Computed values

| Crystal | Space group | Method | Calculated minimum direct band gap (G0W0+SOC) [eV] | Calculated ΔE_g (direct minus fundamental, SOC-corrected G0W0) [eV] |
|---|---|---|---|---|
| trigonal Cd2CaAs2 | P-3m1, trigonal | G₀W₀@r2SCAN (with r2SCAN's spin-orbit coupling added) | 1.00 | 0.00 |
| orthorhombic C3H9O3NS | P212121, orthorhombic | G₀W₀@r2SCAN | 9.37 | 0.00 |
| tetragonal CdMgGe2As4 | I-4, tetragonal | G₀W₀@r2SCAN (with r2SCAN's spin-orbit coupling added) | 1.14 | 0.00 |
| cubic K2LiAlF6 | Fm-3m | G₀W₀@r2SCAN | 13.03 | 0.00 |
| PbGa2GeS6 | Fdd2 | G₀W₀@r2SCAN (with r2SCAN's spin-orbit coupling added) | 2.78 | 0.00 |
| orthorhombic SnGa2GeS6 | Fdd2, orthorhombic | G₀W₀@r2SCAN (with r2SCAN's spin-orbit coupling added) | 2.56 | 0.00 |
| Mg5Se4S | R-3m | G₀W₀@r2SCAN (with r2SCAN's spin-orbit coupling added) | 4.30 | 0.81 |
| monoclinic BaNaBS3 | P21/c, monoclinic | G₀W₀@r2SCAN (with r2SCAN's spin-orbit coupling added) | 4.54 | 0.18 |
| triclinic AlGa2InO6 | P-1, triclinic | G₀W₀@r2SCAN (with r2SCAN's spin-orbit coupling added) | 4.95 | 0.02 |
| Zn5TeSe4 | I-4 | G₀W₀@r2SCAN (with r2SCAN's spin-orbit coupling added) | 2.48 | 0.00 |
| Ruddlesden–Popper Zr2Sr3O7 | Cmc21, orthorhombic | G₀W₀@r2SCAN (with r2SCAN's spin-orbit coupling added) | 6.02 | 0.01 |
| monoclinic PON9 | P21/c, monoclinic | G₀W₀@r2SCAN | 7.89 | 0.02 |
| antiperovskite Sr3SbN | Pm-3m, cubic | G₀W₀@r2SCAN (with r2SCAN's spin-orbit coupling added) | 1.13 | 0.00 |
| rhombohedral lithium niobate | R3c, rhombohedral | G₀W₀@r2SCAN (with r2SCAN's spin-orbit coupling added) | 5.52 | 0.06 |
| alpha-Ga4GeO8 | - | G₀W₀@r2SCAN (with r2SCAN's spin-orbit coupling added) | 5.03 | 0.03 |
| In2Ga4O9 | P-3c1 | G₀W₀@r2SCAN (with r2SCAN's spin-orbit coupling added) | 4.24 | 0.09 |